Computed values

A neutral Cu-on-Ge antisite in Cu3Ge [P-6m2] (36-atom cell, Cu-rich) was studied in MACE-MPA-0 (machine-learned potential), where its defect formation enthalpy ΔH_f equals -0.3 eV.
A neutral P-on-Al antisite (site 2 of 2) in GaAl4P5 [Imm2] (30-atom cell, from the pure elements) was studied in r2SCAN, where its defect formation enthalpy ΔH_f equals 3.5 eV.
A neutral sulfur interstitial (Sᵢ) in Cd₂SSe [R3m] (28-atom host supercell, chemical potentials taken from the elemental phases) was studied in PBEsol, where its defect formation enthalpy ΔH_f equals 1.3 eV.
A neutral vacancy on the sulfur sublattice (V_S) in GaS [R3̄m] (biaxially strained by +2.4% in the (0001) plane, supercell of 52 atoms, sulfur-rich) was studied in PET-OMat-S+D3(BJ) (machine-learned potential), where its defect formation enthalpy ΔH_f equals 3.3 eV.
Within LDA, the neutral hydrogen interstitial (Hᵢ) in hexagonal La₂O₂S [P3̄m1] (30-atom host supercell, chemical potentials taken from the elemental phases) (remark: doubtful: it includes the strain energy of another functional's geometry) is found to have a defect formation enthalpy ΔH_f of 1.7 eV.
The neutral hydrogen interstitial (Hᵢ) in K₃TaNb₂O₉ [Amm2] (30-atom host supercell, chemical potentials taken from the elemental phases) was studied in MACE-MPA-0+D3(BJ) (machine-learned potential), where its defect formation enthalpy ΔH_f equals -0.1 eV.
Within PBE, the neutral lithium interstitial (Liᵢ) in Sc₃InN₄ [Pmmm] (32-atom host supercell, chemical potentials taken from the elemental phases) is found to have a defect formation enthalpy ΔH_f of 2.5 eV.
Within r2SCAN, a neutral germanium-on-selenium antisite (Ge_Se) (site 2 of 2) in SnGe₄Se₂Te₃ [Cm] (30-atom host supercell, chemical potentials taken from the elemental phases) (remark: doubtful) is found to have a defect formation enthalpy ΔH_f of 1.6 eV.
Within PBEsol, a neutral vacancy on the silicon sublattice (V_Si) (site 4 of 4) in MoSi₄C₅ [P3m1] (40-atom host supercell, chemical potentials taken from the elemental phases) is found to have a defect formation enthalpy ΔH_f of 5.4 eV.
Within MACE-MPA-0 (machine-learned potential), a neutral lead-on-selenium antisite (Pb_Se) (site 1 of 2) in Pb₅S₂Se₃ [C2/m] (30-atom host supercell, chemical potentials taken from the elemental phases) is found to have a defect formation enthalpy ΔH_f of 2.5 eV.
A neutral vacancy on the zinc sublattice (V_Zn) (site 3 of 5) in Mg₂Zn₅O₇ [R3m] (42-atom host supercell, chemical potentials taken from the elemental phases) was studied in PBE, where its defect formation enthalpy ΔH_f equals 5.3 eV.
A neutral vacancy on the oxygen sublattice (V_O) (next to 1 Si) in Zr₂GeSiO₈ [I4̄] (24-atom host supercell, chemical potentials taken from the elemental phases) was studied in MACE-MPA-0 (machine-learned potential), where its defect formation enthalpy ΔH_f equals 5.6 eV.
A neutral indium-on-gallium antisite (In_Ga) (next to 1 As and 3 Sb) in In₃Ga₂Sb₂As₃ [Cm] (30-atom host supercell, chemical potentials taken from the elemental phases) was studied in PET-OMat-S (machine-learned potential), where its defect formation enthalpy ΔH_f equals 0.2 eV.
Within PBE+D3(BJ), a neutral vacancy on the sulfur sublattice (V_S) (site 5 of 6) in TaMo₃S₆Se₂ [Pm] (24-atom host supercell, chemical potentials taken from the elemental phases) is found to have a defect formation enthalpy ΔH_f of 3.6 eV.
Within PBE, a neutral vacancy on the selenium sublattice (V_Se) in Pb₃SSe₂ [Immm] (30-atom host supercell, chemical potentials taken from the elemental phases) is found to have a defect formation enthalpy ΔH_f of 2.2 eV.
Within PBE, a neutral vacancy on the oxygen sublattice (V_O) (site 2 of 2) in Li₂TaNbO₆ [R3] (40-atom host supercell, chemical potentials taken from the elemental phases) (remark: doubtful: it includes the strain energy of another functional's geometry) is found to have a defect formation enthalpy ΔH_f of 6.4 eV.